r2SCAN+rVV10 run on Ba2PoO [P4/nmm] finished: formation energy per atom = -2.40 eV atom⁻¹
r2SCAN+U run on Sr2TbCu2GaO7 [Ima2] finished: formation energy per atom = -2.44 eV atom⁻¹
r²SCAN run on Sc2Rh5GeSi2 [P4/mbm] finished: formation energy per atom = -0.96 eV atom⁻¹
r²SCAN run on Pd13Te2 [P-1] finished: formation energy per atom = -0.15 eV atom⁻¹
r²SCAN run on Mn2CoPd9 [P4/mmm] finished: formation energy per atom = -0.24 eV atom⁻¹
r2SCAN+U run on LiAgNiF4 [Imma] finished: formation energy per atom = -2.18 eV atom⁻¹
r²SCAN run on Ti5WMn4 [P4/mmm] finished: formation energy per atom = -0.07 eV atom⁻¹
r²SCAN run on Zr7Ir3 [P6_3mc] finished: formation energy per atom = -0.66 eV atom⁻¹
r²SCAN run on U2Ni3PtSi4 [P-4m2] finished: formation energy per atom = -0.77 eV atom⁻¹
r²SCAN run on La6GaSn [P4/mmm] finished: formation energy per atom = -0.43 eV atom⁻¹
r²SCAN run on Ti5VS10 [P-1] finished: formation energy per atom = -1.54 eV atom⁻¹
r²SCAN run on BaMgPdSn2 [I-4m2] finished: formation energy per atom = -0.62 eV atom⁻¹
r2SCAN+rVV10 run on ordered Ba0.8Sr0.2Cl2 [I4/m] finished: formation energy per atom = -2.99 eV atom⁻¹
r²SCAN run on Nd3NiGaS7 [P6_3] finished: formation energy per atom = -1.77 eV atom⁻¹
r²SCAN run on ScGe [Pnma] finished: formation energy per atom = -0.88 eV atom⁻¹
r2SCAN+rVV10 run on LaMnSe3 [P2_1/c] finished: formation energy per atom = -1.49 eV atom⁻¹
r2SCAN+rVV10 run on Si3CCl7 [C2/c] finished: formation energy per atom = -1.19 eV atom⁻¹
r²SCAN run on LiPtIO6 [P-31c] finished: formation energy per atom = -0.75 eV atom⁻¹
r²SCAN run on ordered Mg0.5Zn0.5Zr [P4mm] finished: formation energy per atom = -0.12 eV atom⁻¹
r²SCAN run on Ta6Mo5Ni [Immm] finished: formation energy per atom = -0.18 eV atom⁻¹
r²SCAN run on LiSrScS3 [P2_1/m] finished: formation energy per atom = -2.11 eV atom⁻¹
r²SCAN run on La3Rh6Bi5 [Pmmn] finished: formation energy per atom = -0.61 eV atom⁻¹
r²SCAN run on La2PdSi3 [P6/mmm] finished: formation energy per atom = -0.98 eV atom⁻¹
r2SCAN+U run on Ni2PdNpO8 [Cmmm] finished: formation energy per atom = -1.43 eV atom⁻¹